DFT results

With r2SCAN+rVV10, we obtain for In₅Ga₂Bi₄ in P-1, triclinic a formation energy of 0.1 eV/atom.
Calculations on KCeCuTe₃ in Cmcm, orthorhombic with r2SCAN+rVV10 yield a formation energy of -1.1 eV/atom.